First-principles data

| Compound | Symmetry | Functional | Electron effective mass at 14° from [1−10] [m_e] | Electron effective mass at 12° from [11−1] [m_e] | Electron effective mass at 17° from [111] [m_e] |
|---|---|---|---|---|---|
| triclinic C10H12CdN10O12 | P-1 | r2SCAN+rVV10 | 8.2 | 10 | 23 |